First-principles data

| Formula | System | Theory | Remark | Result |
|---|---|---|---|---|
| splitting of surface-bound CH<sub>3</sub>CH<sub>2</sub>OH into surface-bound CH<sub>2</sub>CH<sub>2</sub>OH and one H adatom on Ru(0001) with C6H5C2H5 preadsorbed at an areal density of 1.3 nm⁻² | 1.59 nm² cell, PhEt: ethylbenzene | optB88-vdW//rev-vdW-DF2 | not checked against measurements | reaction energy for separately adsorbed reactants and products 0.00 eV |
| bare Mo(110) | reaction MoCl5 → MoCl4* + Cl* at a full inhibitor layer of trimethylamine (bound by NMe3 → C3H8N* + ½ H2; 3.3 per nm²), less one molecule per cell,, 1.54 nm² cell | rev-vdW-DF2//r2SCAN+rVV10 | not checked against measurements; other bonds change too | ΔE<sub>rxn</sub> (separated reactants → adsorbed products) -6.61 eV |